Calculated properties

With LAK on r2SCAN geometries, we obtain for an O atom (bonded to 4 In at 2.15 to 2.35 Å) in amorphous InGaZnO4 quenched at 3 K/ps (no defects, quench #5) (remark: such values missed their lab check; a learned potential made the glass) a quadrupole coupling C_Q of ¹⁷O of 2.74 MHz.